orthorhombic Cu₄In₃Sn (Pmm2, #25), neutral Sn monovacancy, 32 atoms per supercell, pure elements as reference / r2SCAN+SOC (remark: doubtful: it includes the strain energy of another functional's geometry) / defect formation enthalpy ΔHf 1.2 eV
LaYSc2O6 (Pmn21), neutral Sc-on-Y antisite, 40-atom cell, from the pure elements / r2SCAN meta-GGA / defect formation enthalpy ΔHf 0.8 eV